DFT results

- Ti2Pt2AlP (R3m, #160), Ir_{Pt} (next to 1 Al, 3 P and 4 Ti), sublattice concentration 1/8: PBE substitution energy E_sub 0.28 eV
- ordered In0.5Ga0.5S (R3m, #160), freestanding sheet, 1-layer: r²SCAN+D3(BJ) (remark: doubtful) VBM depth below vacuum 6.47 eV